Simulation summary

[HSE06] rutile titanium dioxide (space group No. 136), W(Ti), charge +1, spin 1/2, about D2h symmetry, nucleus: W with 6 O at 1.91 to 1.98 Å, part of the defect and with the most spin (remark: transition-metal guests' couplings missed their lab check; much of the isotropic part may be the PAW potential's error; the PAW potential made test molecules' isotropic parts too large; the orbital term is left out, and may be large; the isotropic part lacks core polarization; in a test radical the isotropic part was over 25% off the all-electron value): isotropic ¹⁸³W hyperfine coupling a = -106 MHz
[HSE06] wurtzite gallium nitride (space group No. 186), W(i), charge +3, spin 1/2, about Cs symmetry, nucleus: W with 5 N at 1.97 to 2.49 Å and 1 Ga at 2.40 Å, part of the defect and with the most spin (remark: transition-metal guests' couplings missed their lab check; much of the isotropic part may be the PAW potential's error; the PAW potential made test molecules' isotropic parts too large; the orbital term is left out, and may be large; the isotropic part lacks core polarization; in a test radical the isotropic part was over 25% off the all-electron value): isotropic ¹⁸³W hyperfine coupling a = -157 MHz
[PBEsol on HSE06 geometries] 4H-silicon carbide, W(i), 4H polytype, charge +3, spin 1/2, about Cs symmetry, nucleus: W with 6 C at 1.98 to 2.48 Å and 5 Si at 2.25 to 2.50 Å, part of the defect and with the most spin (remark: transition-metal guests' couplings missed their lab check; much of the isotropic part may be the PAW potential's error; the PAW potential made test molecules' isotropic parts too large; the orbital term is left out, and may be large; the isotropic part lacks core polarization): isotropic ¹⁸³W hyperfine coupling a = -48.9 MHz
[DD-PBE0 on HSE06 geometries] silicon-I, W(Si), charge 0, spin 1, about Td symmetry, nucleus: W with 4 Si at 2.44 to 2.45 Å, part of the defect and with the most spin (remark: transition-metal guests' couplings missed their lab check; much of the isotropic part may be the PAW potential's error; the PAW potential made test molecules' isotropic parts too large; the orbital term is left out, and may be large; the isotropic part lacks core polarization): isotropic ¹⁸³W hyperfine coupling a = -45.6 MHz
[PBEsol on HSE06 geometries] monoclinic hafnium oxide, W(i), charge +1, spin 1/2, about C1 symmetry, nucleus: W with 6 O at 2.09 to 2.21 Å and 4 Hf at 2.59 to 2.84 Å, part of the defect and with the most spin (remark: transition-metal guests' couplings missed their lab check; much of the isotropic part may be the PAW potential's error; the PAW potential made test molecules' isotropic parts too large; the orbital term is left out, and may be large; the isotropic part lacks core polarization): isotropic ¹⁸³W hyperfine coupling a = 281 MHz
[PBEsol on HSE06 geometries] monoclinic IGZO (space group No. 10), (W(In)–Vac(Zn)) defect complex, Ga and Zn ordered in rows, charge +2, spin 1/2, on the In site with 6 O at a mean 2.19 Å, about C1 symmetry, nucleus: W with 7 O at 1.80 to 2.38 Å, part of the defect, 4.26 Å from the atom with the most spin (remark: transition-metal guests' couplings missed their lab check; not fully relaxed; the PAW potential made test molecules' isotropic parts too large; the isotropic part lacks core polarization): isotropic ¹⁸³W hyperfine coupling a = -0.09 MHz